Calculated properties

Crystal & Symmetry & Case & Theory & Remark & Result \\
\hline
GaNi4Zr2Sb & P-3m1, trigonal & - & hybrid DFT (HSE06) & - & density of states within about 0.2 eV of the Fermi level 0.402 states/eV per atom \\
Ta6VFe & I4/mmm & (100) surface, 6.7 Å film & hybrid DFT (HSE06) & doubtful & density of states within about 0.2 eV of the Fermi level 0.892 states/eV per atom \\
Zn2AgMg(100) slab & I-4m2, tetragonal & 4.1 Å thick layer & DFT (LDA) & doubtful & density of states within about 0.2 eV of the Fermi level 0.303 states/eV per atom \\
InRh2Fe(110) slab & Fm-3m, cubic & 4.4 Å thick layer & vdW-DF-cx & - & density of states within about 0.2 eV of the Fermi level 0.657 states/eV per atom; spin polarisation near the Fermi level -25.84 %; largest spin moment on one atom 3.256 μB \\
Ti4N5(100) slab & I4/m, tetragonal & 13.2 Å thick layer & DFT (r2SCAN) & - & density of states within about 0.2 eV of the Fermi level 0.213 states/eV per atom \\
SnMnSe4 & C2/m, monoclinic & atomically thin sheet, thickness 1 layer & DFT (LDA) & - & density of states within about 0.2 eV of the Fermi level 0.290 states/eV per atom; spin polarisation near the Fermi level -28.18 %; largest spin moment on one atom 2.747 μB \\
Ti3NSe(110) slab & Cmcm, orthorhombic & 12.2 Å thick layer & DFT-PBEsol & - & density of states within about 0.2 eV of the Fermi level 0.625 states/eV per atom \\
AuCu2NiSn2 & C2/m & (100) surface, 13.0 Å film & DFT (r2SCAN) & - & density of states within about 0.2 eV of the Fermi level 0.406 states/eV per atom \\
Ti4AuAsN2 & P-6m2 & (11-20) surface, 4.6 Å film & DFT (r2SCAN) & - & density of states within about 0.2 eV of the Fermi level 0.549 states/eV per atom \\
kotulskite (PdTe) & P63/mmc & - & DFT (LDA) & - & density of states within about 0.2 eV of the Fermi level 0.525 states/eV per atom; mean Fermi velocity 5.730 10⁵ m/s \\
ScHfN2 & P4/mmm & (110) surface, 4.5 Å film & DFT-PBEsol & - & density of states within about 0.2 eV of the Fermi level 0.355 states/eV per atom \\
Al3CuAg4(110) slab & P2/m, monoclinic & 4.9 Å thick layer & DFT (r2SCAN) & - & density of states within about 0.2 eV of the Fermi level 0.321 states/eV per atom \\
Co5Fe(110) slab & P4/mmm, tetragonal & 6.9 Å thick layer & DFT (r2SCAN) & - & density of states within about 0.2 eV of the Fermi level 0.730 states/eV per atom; spin polarisation near the Fermi level -57.13 %; largest spin moment on one atom 3.069 μB \\
NbZr3Hf & P-1, triclinic & - & optB88-vdW & - & density of states within about 0.2 eV of the Fermi level 1.279 states/eV per atom \\
Ga2MoNb2(100) slab & P4/mbm, tetragonal & 6.7 Å thick layer & r²SCAN+SOC & - & density of states within about 0.2 eV of the Fermi level 0.823 states/eV per atom \\
NiRuW2 & I4/mmm, tetragonal & - & DFT (r2SCAN) & - & density of states within about 0.2 eV of the Fermi level 0.438 states/eV per atom; mean Fermi velocity 6.743 10⁵ m/s \\
GaPd2Ba & R-3m, rhombohedral & - & SOGGA & - & density of states within about 0.2 eV of the Fermi level 0.487 states/eV per atom; mean Fermi velocity 5.074 10⁵ m/s \\
SrInSn4 & Immm & - & DFT (r2SCAN) & - & density of states within about 0.2 eV of the Fermi level 0.383 states/eV per atom \\
PtSbSe(010) slab & Pmn21, orthorhombic & 15.5 Å thick layer & hybrid DFT (HSE06) & - & density of states within about 0.2 eV of the Fermi level 0.377 states/eV per atom \\
Ti4Ir3 & P63/m & (10-10) surface, 12.9 Å film & optB88-vdW & - & density of states within about 0.2 eV of the Fermi level 0.791 states/eV per atom \\
ScYMg & P4/nmm, tetragonal & - & v2-sregTM & - & density of states within about 0.2 eV of the Fermi level 1.285 states/eV per atom \\
MnTiSc2Si2 & P-4m2, tetragonal & - & DFT-PBEsol & - & density of states within about 0.2 eV of the Fermi level 0.941 states/eV per atom; spin polarisation near the Fermi level -14.78 %; elastic constant C11 97.55 GPa; elastic constant C12 111.4 GPa; elastic constant C13 82.40 GPa; elastic constant C33 230.2 GPa \\
Y6As5Bi(010) slab & C2/m, monoclinic & 6.2 Å thick layer & optB88-vdW & - & density of states within about 0.2 eV of the Fermi level 0.467 states/eV per atom \\
FeV2 & P-3m1, trigonal & - & r²SCAN+rVV10 & - & density of states within about 0.2 eV of the Fermi level 0.444 states/eV per atom \\
Ir4CaSi2(001) slab & P42/mnm, tetragonal & 5.7 Å thick layer & DFT-PBEsol & - & density of states within about 0.2 eV of the Fermi level 0.806 states/eV per atom \\
PtSrSb & P-6m2, hexagonal & - & r²SCAN+SOC & - & density of states within about 0.2 eV of the Fermi level 0.484 states/eV per atom; mean Fermi velocity 6.172 10⁵ m/s \\
L12 NbRu3 & Pm-3m & (311) surface, 7.0 Å film & DFT (LDA) & - & density of states within about 0.2 eV of the Fermi level 1.128 states/eV per atom \\
ReNaF6(001) slab & Fm-3m, cubic & 8.4 Å thick layer & DFT (r2SCAN) & - & density of states within about 0.2 eV of the Fermi level 0.719 states/eV per atom; spin polarisation near the Fermi level 100 %; largest spin moment on one atom 1.093 μB \\
FeMnS3(010) slab & P21/m, monoclinic & 4.8 Å thick layer & DFT-PBEsol & doubtful & density of states within about 0.2 eV of the Fermi level 0.505 states/eV per atom; spin polarisation near the Fermi level -24.93 %; largest spin moment on one atom 1.974 μB \\
V3Ti(001) slab & Cmcm, orthorhombic & 10.5 Å thick layer & DFT (r2SCAN) & - & density of states within about 0.2 eV of the Fermi level 1.478 states/eV per atom \\
Fe3As(111) slab & Pm-3m, cubic & 4.1 Å thick layer & r²SCAN+rVV10 & - & density of states within about 0.2 eV of the Fermi level 1.054 states/eV per atom; largest spin moment on one atom 3.025 μB \\
In2RhBa & - & (001)-oriented slab, ~8 Å thick, outermost In replaced by Ga & DFT (r2SCAN) & - & density of states within about 0.2 eV of the Fermi level 0.317 states/eV per atom \\